Calculated properties

CsS$_{3}$TeZr$_{2}$ in I4/mmm, #139 by r2SCAN+rVV10 => magnetic moment 0.00 μB/atom
half-Heusler RhSbTi by r2SCAN+rVV10 => magnetic moment 0.00 μB/atom
Hf$_{2}$Hg$_{2}$O in P-3m1, #164 by DFT-r2SCAN => magnetic moment 0.00 μB/atom
AlF$_{6}$Na$_{3}$ in P2$_{1}$/c, #14 by DFT-r2SCAN => magnetic moment 0.00 μB/atom